DFT results

Crystal  Space group  System  Theory  Isotropic ¹⁴N hyperfine coupling a [MHz]  Axial ¹⁴N hyperfine coupling b (A∥ = a + 2b) [MHz]  Quadrupole coupling eQVzz/h of ¹⁴N [MHz]  Net spin on the atom (in its Voronoi cell) [electrons]
wurtzite AlN  P63mc  Si on Al's site next to Y on Al's site, charge 0, spin 1/2, about C1 symmetry, nucleus: N with 1 Si at 1.81 Å and 3 Al at 1.90 to 1.96 Å, 1.81 Å from the atom with the most spin  PBEsol on HSE06 geometries  48.8  2.23  0.90  0.071